Computed values

With PET-MAD (a learned potential), we obtain for the O-Si(IV)-O pathway for oxygen transport in amorphous SiO$_{2}$ (structure A, around site 140, 174° and 145° Si-O-Si linkages) a total-energy change for the migration step of 0.292 eV and a migration energy of 1.76 eV.
With PET-MAD (a learned potential), we obtain for O$_{2}$ on the oxygen-precovered (110) surface of tungsten (3/4 monolayer O) an O$_{2}$ dissociation barrier of 0.00 eV and an E$_{ads}$(O$_{2}$, dissociative) of -8.76 eV.
With LDA (Quantum ESPRESSO, on a learned potential's structure), we obtain for a (11$\bar{2}$3) GB in Ru (configuration 2) with interstitial S at site 2 an energy of segregation per defect of -2.22 eV and an E$_{GB}$ of 1.03 J m⁻².
Calculations on oxygen on a monolayer of Pd on Pt(111) at -2% strain with the mean of r²SCAN and BEEF-vdW yield an O adsorption energy at 1/4 ML coverage of -1.13 eV, a work function change at 1/4 ML of 0.58 eV and an energy of surface–subsurface layer interchange in the presence of chemisorbed O of 0.038 eV/atom.
Calculations on O$_{ads}$ on Mo(110) (O$_{2}$ dose 10 L, dosing temperature 450 K) with kinetic Monte Carlo on BEEF-vdW (VASP) yield an oxygen coverage of 0.64 ML.
With PET-MAD (a learned potential), we obtain for Si hopping along CH2(for O)-Si⁴⁺-CH2(for O) at a Si(001)/SiO2 interface, model A (around 19: Si-O-Si 144° and 155°) a defect formation energy relative to the atom in c-Si of 3.22 eV and a total-energy change for the migration step of 0.525 eV.
With BEEF-vdW (VASP, free layers: 2, k points: 12, layers: 5), we obtain for O* on Cu(111) an O adsorption energy at 1/4 ML coverage of -1.55 eV, an O adsorption energy (θ = 1/4 → 1/2 ML) of -0.127 eV, a differential O adsorption energy from 1/2 to 1 ML of 1.26 eV, a work function change at 1/4 ML of 1.1 eV and a perpendicular O vibrational frequency at 1/4 ML of 441 1/cm.
Calculations on Li hopping along Si⁰-Si²⁺-O at a Si(001)/SiO2 interface, model A (entry 20: Si-Si 2.36 Å, Si-O-Si 139°) at +6.0% strain with charge +1 with HSE06 (CP2K, on relaxed structures) yield a total-energy change for the migration step of -0.845 eV and a migration energy of 0.0853 eV.
With PET-MAD (a learned potential), we obtain for a Σ3(112) grain boundary in Cu with S in hole 1 an energy of segregation per defect of 0.0183 eV, an E$_{GB}$ of 0.674 J m⁻² and a grain boundary excess volume of 1.12 angstrom.
With PET-MAD (a learned potential), we obtain for oxygen on Re(0001) at +3% strain an O adsorption energy at 1/4 ML coverage of -5.16 eV, an O adsorption energy (θ = 1/4 → 1/2 ML) of -4.92 eV, a differential O adsorption energy from 1/2 to 1 ML of -3.98 eV and a perpendicular O vibrational frequency at 1/4 ML of 526 1/cm.
Calculations on a Σ11(113) GB in Cu with interstitial Si at site 2 with PET-MAD (a learned potential) yield an energy of segregation per defect of 0.133 eV, an E$_{GB}$ of 0.544 J m⁻² and a grain boundary excess volume of 1.23 angstrom.
With the mean of r²SCAN and BEEF-vdW, we obtain for O/Re(1 ML)/Os(0001) (ε = +2%) an O adsorption energy at 1/4 ML coverage of -3.62 eV, an O adsorption energy (θ = 1/4 → 1/2 ML) of -3.45 eV, a differential O adsorption energy from 1/2 to 1 ML of -3.13 eV, a work function change at 1/4 ML of -0.054 eV, a perpendicular O vibrational frequency at 1/4 ML of 529 1/cm and an energy of surface–subsurface layer interchange in the presence of chemisorbed O of 0.26 eV/atom.
With HSE06 with spin–orbit coupling, we obtain for the B-for-Si substitution at plane 4, site 8 (4-fold coordinated by Si) in wide sample 7 of the a-Ti$_{0.50}$Si$_{0.50}$-on-Si contact an energy of segregation from the bulk of -0.656 eV and a ΔΦ$_{Bn}$ of 0.378 eV.
With PET-MAD (a learned potential, unrelaxed), we obtain for substitutional As on Si site 11 (4 Ti and 4 Si neighbors) in the film of the amorphous Ti$_{0.50}$Si$_{0.50}$/Si contact (sample 11) an energy of segregation from the bulk of 0.411 eV.
Calculations on chemisorbed oxygen on Ag(111) with +10% lattice strain with PET-MAD (a learned potential) yield an O adsorption energy at 1/4 ML coverage of -2.10 eV, an O adsorption energy (θ = 1/4 → 1/2 ML) of -1.10 eV, a differential O adsorption energy from 1/2 to 1 ML of 0.824 eV and a perpendicular O vibrational frequency at 1/4 ML of 228 1/cm.
With a tunnelling model on r²SCAN (VASP, relaxed), we obtain for As for Ge in plane 5 (site 3, with 3 Ge and 1 Si as neighbours) at a contact of amorphous Ti0.50(Si,Ge)0.50 on Si0.5Ge0.5, sample 9 a log₁₀[ρ$_{c}$/(Ω cm²)] of -9.55.